Computed values

Compound, Space group, Case, Theory, Result
TaMoRuCo4Rh, "Amm2, orthorhombic", "+3% [100] uniaxial strain, lateral dimensions fixed", HISS, DOS within ~0.2 eV of EF 0.366 states/eV per atom
ordered In0.5Al0.5As0.5Sb0.5, "P4/mmm, tetragonal", keeping the InGaAsSb lattice, OFR2, DOS within ~0.2 eV of EF 0.576 states/eV per atom; average Fermi velocity 6.799 10⁵ m/s